Calculated properties

Crystal; Space group; Case; Functional; Remark; Result
zinc-blende GaAs; F-43m; Ga on As's site, charge -1, spin 1/2, about C3v symmetry, nucleus: Ga with 1 Ga at 2.39 Å and 3 As at 2.46 to 2.50 Å, 2.39 Å from the atom with the most spin, mean of 3 alike; PBEsol on HSE06 geometries; "rough, as it's sensitive to the k-mesh; the isotropic part lacks core polarization"; "⁶⁹Ga isotropic hyperfine coupling 24.4 MHz; ⁶⁹Ga anisotropic hyperfine parameter b (A∥ = a + 2b) 5.17 MHz"
InGaZnO₄ (amorphous, quench rate = 270 K/ps); -; "In atom (bonded to 5 O; 3.03 Å from the defect) at an O vacancy holding one H (charge -1; as H on metal; the missing O was bonded to 1 In, 1 Ga and 2 Zn; nearest metals Zn at 1.8 Å, In at 2.0 Å, Ga at 2.2 Å, Zn at 2.3 Å and In at 3.4 Å)"; HSE06 on r2SCAN geometries; "such values missed their lab check, which had only other elements; a learned potential made the glass; it may ionize in a larger cell; metals trap two of the electrons, and in HSE06 such forms are almost never as stable as charge +1; includes a lasting rearrangement of the glass; the sign means little, as η is near 1"; indium-115 quadrupolar coupling C_Q 174 MHz
CH₃N(CH₂)CH₃ + O → CH₃N(CH)CH₃ + OH reaction with all species adsorbed on Ru(0001); -; -; rev-vdW-DF2; not checked against measurements; surface reaction energy ΔE, each adsorbate in its own cell 0.48 eV
α-cristobalite SiO₂(101) surface with 4.9 single silanol groups per nm²; -; band of the antisymmetric deformation of CH3 bonded to O (2 modes per cell) at the reacting site after the step O-H* + Si(nPr)(OMe)3 → O-Si(nPr)(OMe)2* + MeOH, 1.6 nm² per periodic cell; GGA-PBEsol; "not checked against measurements; the product may have lower forms"; integrated IR absorption intensity per cell, polarised along the surface normal 7.0 km/mol
zinc-blende InAs; F-43m; N on As's site, neutral; r²SCAN; -; N–In distance to the 4 nearest In neighbors 2.27 Å
dissociation of adsorbed CH₂CCHCCH into adsorbed CH₂CCH and CHC on the Al-terminated RuAl(100) surface; -; -; rev-vdW-DF2; -; "r‡(C–C), breaking bond 2.29 Å; magnitude of the imaginary vibrational wavenumber at the saddle point, slab kept rigid 253 cm⁻¹; Q_ads^TS (Bader, net) -3.30 e; ΔZPE‡ (forward) -0.09 eV"
gas-phase ion-pair formation e⁻ + (CH2SiH3)2 → CH2SiH3⁺ (rearranged) + CH2SiH3⁻ + e⁻; -; parent molecule: 1,4-disilabutane; r2SCAN-D4//ωB97X-D3(BJ); not checked against measurements; thermodynamic energy threshold E_thr at 0 K 9.46 eV
SiF on Ir(211); -; slab cell with a surface area of 1.09 nm²; rev-vdW-DF2; -; "work function Φ at 0.9 nm⁻² 5.71 eV; average QTAIM (Bader) charge per adsorbate at 0.9 nm⁻² 0.82 e; work function Φ at 3.7 nm⁻² 6.05 eV; average QTAIM (Bader) charge per adsorbate at 3.7 nm⁻² 0.87 e; work function Φ at 4.6 nm⁻² 6.15 eV; average QTAIM (Bader) charge per adsorbate at 4.6 nm⁻² 0.88 e"
gas-phase dissociative ionization e⁻ + SnMe3(SiMe3) → SnMe3⁺ + SiMe3 + 2 e⁻; -; -; PBE0-D3(BJ)//ωB97X-D3(BJ); not checked against measurements; thermodynamic energy threshold E_thr at 0 K 9.16 eV
Ni_Nb defect 1.2 Å beneath the Si-terminated (101̄2) surface of NbSi₂; -; -; RPBE on rescaled rev-vdW-DF2 geometries; the same calculation in rev-vdW-DF2 missed its lab check on pure metals; "Ni-for-Nb replacement energy (reference states: ferromagnetic solid for Ni, elemental solid for Nb) 0.90 eV; energy of segregation from the corresponding site 4.1 Å deep to this site (negative if favorable) -1.37 eV"
amorphous Si3N4 with 4.3 NH2 and 4.3 NH per nm²; -; "reaction [C2H2N3]* + HfCl4 → Cl* + [C2H2N3]HfCl3 at a full inhibitor layer of 1,2,4-triazole (bound by triazole + NH2* → C2H2N3* + NH3; 3.4 per nm²), 1.16 nm² cell, gas at 10 Pa"; transition-state theory on HSE06-D3(BJ)//r2SCAN+rVV10; "not checked against measurements; its edge-sharing tetrahedra may be unusually reactive; one patch of a glass that a learned potential made; the slab has a lower form; with estimated vibrations"; "log10 of the site-normalized net reaction rate in s⁻¹ at 150 °C, with competing channels neglected -14.3; log10 of the site-normalized net reaction rate in s⁻¹ at 250 °C, with competing channels neglected -9.2; log10 of the site-normalized net reaction rate in s⁻¹ at 350 °C, with competing channels neglected -6.8"
amorphous In-Ga-Zn oxide (In:Ga:Zn = 5:1:3); -; "In atom (bonded to 5 O; 3.99 Å from the defect) at an O vacancy holding two H (charge 0; as two H on metals; the missing O was bonded to 3 In and 1 Ga; nearest metals Ga at 1.9 Å, In at 2.3 Å, In at 2.3 Å, In at 2.4 Å and In at 3.5 Å)"; r²SCAN; "not checked against measurements; a learned potential made the glass; with the core hole its sign may differ"; "initial-state ΔBE(In 1s) vs. the In mean in the defect-free film 0.22 eV; In 1s BE shift (initial state only, same atom, defective minus pristine) 0.05 eV"
C–Mo pair (neutral atoms, isolated); -; most stable electronic state found, E = 0 for the dissociated atoms; scalar-relativistic PBE0; not checked against measurements; "potential energy of interaction with the atoms 0.4 Å apart 1001.5 eV; potential energy of interaction with the atoms 0.45 Å apart 723.9 eV; potential energy of interaction with the atoms 0.5 Å apart 536.6 eV; potential energy of interaction with the atoms 0.6 Å apart 308.9 eV; potential energy of interaction with the atoms 0.7 Å apart 179.9 eV; potential energy of interaction with the atoms 0.8 Å apart 104.0 eV"
bond scission of adsorbed CH₂CNH that gives CH₂CN* and H* on copper (111); -; -; harmonic transition-state theory on optB88-vdW//rev-vdW-DF2; the same calculation in rev-vdW-DF2 missed its lab check on barriers; "lg(k_fwd/s⁻¹) at 200 °C 8.4; lg(k_fwd/s⁻¹) at 300 °C 9.5; lg(k_fwd/s⁻¹) at 400 °C 10.3; log10(k_rev/s⁻¹) at 300 °C, per site at unit coverages 6.4; log10 of the reaction probability per gas-surface collision at 300 °C -2.5"
perovskite CaTiO3; -; (001) film clamped to the lattice of SrRuO3, space group Pmn21, pseudocubic axes a ≤ b, single domain at 0 K and fixed strain; LDA; "the same calculation in r2SCAN+rVV10 missed its lab check; the cell is polar, so this may be a frozen ferroelectric's response; r2SCAN+rVV10 overestimates undoped CaTiO3's permittivity"; "lowest principal static k-value 53.8; middle eigenvalue of the static dielectric tensor 60.6; static dielectric constant ε_s (largest principal component) 72.6"
Pca2₁ HfO₂; -; (001) thin film under -3% epitaxial strain, equal biaxial, single-domain, Cartesian 1 along the longest lattice vector, 3 along +P with fluorite as the zero of polarization; LDA; not checked against measurements; "elastic modulus C11 521 GPa; elastic modulus C22 426 GPa; elastic modulus C33 459 GPa; elastic modulus C23 175 GPa; elastic modulus C13 173 GPa; elastic modulus C12 244 GPa"
WC; P6̄m2, no. 187; Co replacing C (Co_C), chemical potentials bounded by the elemental phases or spontaneous vacancy formation, competing compounds not considered; PBEsol on r2SCAN geometries; not checked against measurements; "defect formation energy of dissolved Co, W-rich chemical potentials, bulk Co reference 5.22 eV; defect formation energy of dissolved Co, C-rich chemical potentials, bulk Co reference 5.71 eV"
O_i in a-In-Ga-Zn-O (In:Ga:Zn = 3:1:2); -; site hosting a peroxide (O₂²⁻) unit at defect charge 0, one O lying 2.15 and 2.17 Å from two In atoms, the other 2.00 Å from Zn and 2.26 Å from In; HSE06 (relaxed in HSE06); "a learned potential made the glass; not checked against measurements, and a related check on crystals missed; one site in one model"; effective correlation energy U -0.54 eV
wurtzite AlN; P63mc; Ge on Al's site next to interstitial N, charge 0, atom: Ge with 4 N at 1.75 to 1.89 Å, part of the defect; r2SCAN ΔSCF; such values missed their lab check; "Ge 2p XPS chemical shift vs. Ge on the Al site (q = +1) -1.02 eV; initial-state term of ΔE_B(Ge 2p) (reference: Ge on the Al site, defect charge +1) -0.91 eV; final-state screening term in ΔE_B(Ge 2p) relative to Ge_Al(q = +1) -0.11 eV"
Bi₄Cd₃Ba₂; Cmce, no. 64; r²SCAN meta-GGA geometry, axes labelled b, c, a from longest to shortest; r²SCAN; without dispersion, so weakly bound layers or chains may lie too far apart; "(ρ₀λ)_a, constant mean free path 19.6 ×10⁻¹⁶ Ω m²; resistivity–mean free path product for transport along b, constant-λ approximation 129 ×10⁻¹⁶ Ω m²; product of bulk resistivity and electron mean free path for current along c, with constant mean free path 61.4 ×10⁻¹⁶ Ω m²; resistivity-mean free path product ρλ in the constant-λ approximation (from the orientationally averaged conductivity) 39.9 ×10⁻¹⁶ Ω m²"
EI fragmentation pathway CuH + e⁻ → Cu⁺ + H + 2e⁻ (gas phase); -; -; r2SCAN-D4//ωB97X-D3(BJ); not checked against measurements; thermodynamic energy threshold E_thr at 0 K 11.07 eV
fcc Rh(100) with one adsorbed F atom per cell; -; 116 Å² surface cell; PBEsol + Boltzmann transport; the same calculation in r2SCAN missed its lab check; "diffuse scattering fraction 1 - p (0 for specular scattering) 0.489; Δρ·d per surface, thick-film limit 3.28 μΩ cm nm; diffuse scattering cross section per defect 12.5 Å²; ρt (defective) − ρt (clean), scaled to an areal defect density of 1 nm⁻² 0.84 μΩ cm nm"
clean Si(111)-2×2 with adatoms; -; band of the rock of SiH3 bonded to Si (2 modes per cell) at the reacting site after the step Si2H6(g) → Si2H5* + H* (at an adatom and the nearest rest atom (bare Si and bare Si)), 1.5 nm² per periodic cell; GGA-PBEsol; the product may have lower forms; intensity-weighted band center in the harmonic approximation 473 cm⁻¹
e + Ge(SH)₂ → SH + Ge(SH)+ + 2e (dissociative ionization, gas phase); -; -; r2SCAN-D4//ωB97X-D3(BJ); not checked against measurements; thermodynamic energy threshold E_thr at 0 K 10.73 eV